First-principles data

r²SCAN+rVV10 run on polar orthorhombic zirconium dioxide finished: total energy relative to the CaF₂-type structure = -34.23 meV atom⁻¹
MACE-MPA-0+D3(BJ) (machine-learned potential) run on anatase HfO2 in I41/amd finished: total energy relative to the CaF₂-type structure = -9.98 meV atom⁻¹
r²SCAN run on cobalt disilicide (CoSi₂) in I4/mmm, No. 139 (remark: doubtful: it includes the strain energy of another functional's geometry) finished: total energy relative to the CaF₂-type structure = 425.9 meV atom⁻¹
GGA-PBEsol run on strontium fluoride (SrF₂) in Pmc2₁, No. 26 (remark: doubtful: it includes the strain energy of another functional's geometry) finished: total energy relative to the CaF₂-type structure = 206.3 meV atom⁻¹